First-principles data

[rev-vdW-DF2] elementary step HfNBr3* → HfNBr2* + Br* at the Hf/N-terminated (100) surface of HfN: Hf-Br distance in the transition state (breaking bond) = 4.38 Å, magnitude of the transition state's imaginary frequency (rigid slab) = 13 cm-1, net Bader charge on the adsorbate in the transition state = -1.48 e, zero-point correction to the forward barrier = -0.01 eV